Computed values

| Compound | Case | Functional | ²⁷Al quadrupolar coupling constant [MHz] | Nuclear quadrupole coupling asymmetry η | ∫(ρ↑ − ρ↓) dV over the atom's Voronoi cell [electrons] | Atomic p spin population ρp (PAW sphere) [electrons] |
|---|---|---|---|---|---|---|
| aluminum nitride | complex formed by an Y-for-Al substitution and a N self-interstitial, charge 0, spin 1/2, about Cs symmetry, nucleus: Al with 4 N at 1.85 to 1.90 Å, 4.41 Å from the atom with the most spin, mean of 2 alike | HSE06 | 2.77 | 0.79 | 0.001 | 0.001 |